First-principles data

- LiZn2ReN4 (space group #31): r2SCAN meta-GGA mean Bader atomic volume of lithium 3.3 Å^3, mean Bader atomic volume of zinc 10.7 Å^3, mean Bader atomic volume of rhenium 12.1 Å^3, mean Bader atomic volume of nitrogen 14.9 Å^3
- Cs2MnGeBr6 (space group #225): r2SCAN+U+rVV10 mean Bader atomic volume of cesium 37.9 Å^3, mean Bader atomic volume of manganese 12.1 Å^3, mean Bader atomic volume of germanium 16.9 Å^3, mean Bader atomic volume of bromine 36.2 Å^3
- Sc3Zr3In (space group #176): r2SCAN meta-GGA mean Bader atomic volume of scandium 15.1 Å^3, mean Bader atomic volume of zirconium 27.5 Å^3, mean Bader atomic volume of indium 36.3 Å^3
- Sr3SbN (space group #194): r2SCAN+rVV10 mean Bader atomic volume of strontium 21.0 Å^3, mean Bader atomic volume of antimony 59.8 Å^3, mean Bader atomic volume of nitrogen 18.2 Å^3